amorphous SiO2 with 4.1 F per nm², ligand transfer F* + SOCl2 → Cl* + SOFCl, which hands Cl to a top Si atom (originally bonded to 3 O and 1 F), 1.45 nm² cell; transition-state theory on ωB97M-V//r2SCAN+rVV10 (remark: r2SCAN+rVV10 missed its lab check on barriers; one patch of a glass that a learned potential made; the surface is metastable, as it has a lower form); log10 of the rate of crossing the barrier in s⁻¹ (from the gas at 1 Torr, per free site, 150 °C): -22.8; log10 of the rate of crossing the barrier in s⁻¹ (from the gas at 1 Torr, per free site, 250 °C): -18.2; log10 of the rate of crossing the barrier in s⁻¹ (from the gas at 1 Torr, per free site, 350 °C): -15.1; log10 of the rate constant of crossing the barrier in s⁻¹ (from the adsorbed state, 150 °C): -16.8; log10 of the rate constant of crossing the barrier in s⁻¹ (from the adsorbed state, 250 °C): -11.2; log10 of the rate constant of crossing the barrier in s⁻¹ (from the adsorbed state, 350 °C): -7.5